- MgCdCr4Se8 [F-43m], spins ferromagnetic: PBEsol largest spin moment on one atom 2.800 μB
- perovskite YCrO₃, [100], [001] shear strain component = +1.2%: PBEsol (remark: not the ground state) largest spin moment on one atom 2.319 μB, energy relative to the unstrained cell 0.571 meV/atom, shear stress 1.424 GPa; vs observed: unstrained YCrO3 (Pnma): ordered moment = 2.96 μB (for Cr, 4.2 K)